Computed values

When Pd9CuBi2 (space group P4/mmm) is calculated with r2SCAN, the colour CIELAB (L*) is 85, the colour CIELAB (a*) is -1, the colour CIELAB (b*) is 1 and the colour CIELAB (C*) is 2.
We ran r2SCAN on orthorhombic Cr7C3 and found that its resistivity times mean free path along worst axis is 46.4 ×10⁻¹⁶ Ω m².
When CaInSn (space group P2_1/c) is calculated with r2SCAN, the nearest neighbours (In–Sn) is 2.89 Å and the nearest neighbours (Ca–Sn) is 3.23 Å.
When NiCu3 (space group P-6m2) is calculated with r2SCAN, the interband ε2 (3 eV) is 9.1 and the interband ε2 (5 eV) is 5.4.
When Ti2VRu3 (space group P4/mmm) is calculated with r2SCAN, the wavelength (dip in reflectance) is 400 nm and the reflectance (dip in reflectance) is 60 %.
We ran r²SCAN+rVV10 on CH4N2S (space group Pmc21) and found that its electron density of states mass is 2.9 m_e, its effective density of conduction states at 300 K is 1.2e+20 per cm³, its distance to the next conduction band is 0.23 eV, its hole mass is 1.7 m_e, its hole density of states mass is 2.9 m_e and its effective density of valence states at 300 K is 1.2e+20 per cm³.
When RbAgUTe3 (space group Cmcm) is calculated with r²SCAN+rVV10, the field gradient Vzz (Rb) is 0.69 ×10²¹ V/m², the field gradient's asymmetry (Rb) is 0.28, the quadrupole coupling size (Rb) is 2.23 MHz, the highest NQR line (Rb) is 1.13 MHz, the field gradient Vzz (Ag) is -1.70 ×10²¹ V/m² and the field gradient's asymmetry (Ag) is 0.42.
When Ti2Cu2Ga3 (space group Cmcm) is calculated with r2SCAN, the mean Bader charge (Ti) is 1.17 e, the mean Bader charge (Cu) is -0.39 e and the mean Bader charge (Ga) is -0.52 e.